Calculated properties

HSE06 hybrid DFT predicts that the strontium calcium oxide SrCa3O12 in C2, No. 5 has a mixing energy relative to SrO3 and CaO3 in the Aea2 structure of 2.249 meV/atom.